Ge2BiSbTe4Se in Cm by PET-MAD-S 1.6 (machine-learned potential) (remark: doubtful: the cell and its end members may not have kept one structure) -> energy relative to the composition-weighted average of Ge2BiSbTe5 and Ge2BiSbSe5 in their Cm forms 0.981 meV/atom
Ge2BiSbTeSe4 in Cm by PBEsol (remark: doubtful: the cell and its end members may not have kept one structure) -> energy relative to the composition-weighted average of Ge2BiSbTe5 and Ge2BiSbSe5 in their Cm forms -1.113 meV/atom